Calculated properties

Y2PtGa3 in Fmmm; DFT (r2SCAN); real part ε_1 of the complex permittivity for 633 nm light -0.86; ε_2 at 633 nm 18
CsPN2 in C2/c; DFT (r2SCAN); number of electrons in occupied 5p states per Cs atom 6.0; barycentre of the filled part of the Cs 5p band referenced to the valence band edge E_v -8.32 eV; number of electrons in occupied 3p states per P atom 1.3; barycentre of the filled part of the P 3p band referenced to the valence band edge E_v -5.86 eV; number of electrons in occupied 2p states per N atom 4.4; barycentre of the filled part of the N 2p band referenced to the valence band edge E_v -3.29 eV
Hf2Ga3 in P4/m; DFT (r2SCAN); imaginary part of the interband dielectric function at 3 eV 19; imaginary part of the interband dielectric function at 5 eV 11
CeZn11 in I41/amd; DFT (r2SCAN); largest on-site spin moment (sphere-integrated) 1.00 μB